Calculated properties

When the reaction Ru(tmm)(CO)3 → Ru(tmm)(CO)2* + CO (Ru(tmm)(CO)3 = tricarbonyl(trimethylenemethane)ruthenium) at a full inhibitor layer of (dimethylamino)trimethylsilane (bound by SiMe3(NMe2) + H* → SiC3H9* + C2H7N; 2.8 per nm²) on amorphous SiO2 with 4.1 OH per nm² (1.45 nm² cell, gas at 10 Pa) is calculated with transition-state theory on rev-vdW-DF2//r2SCAN+rVV10 (remark: not checked against measurements; from a constrained structure, not a true saddle; one patch of a glass that a learned potential made; the slab has a lower form; with estimated vibrations), the Arrhenius E_a of the reaction from the adsorbed state at 250 °C is 3.52 eV, the log10 of the rate constant from the adsorbed state in s⁻¹ at 250 °C is -22.0 and the base-10 logarithm of the reactive sticking coefficient, 250 °C is -36.2.